Calculated properties

subsurface C_i beneath Co/Si-terminated CoSi(100) (1.3 C nm⁻², minimum-energy subsurface site no deeper than 2.15 Å) was studied in BEEF-vdW on rescaled rev-vdW-DF2 geometries (remark: the same calculation in rev-vdW-DF2 missed its lab check on pure metals), where its ΔE vs. C(ads) equals 0.75 eV.

Within RPBE on rescaled rev-vdW-DF2 geometries, subsurface interstitial C under the Si-terminated C54-TiSi2(111) surface (axes a < b < c, 1.5 C atoms/nm², most stable site up to 2.15 Å deep) (remark: the same calculation in rev-vdW-DF2 missed its lab check on pure metals; the clean surface is partly reconstructed; a host atom moved far off its site; reference state: a host atom moved far off its site) is found to have a ΔE vs. C(ads) of 0.87 eV.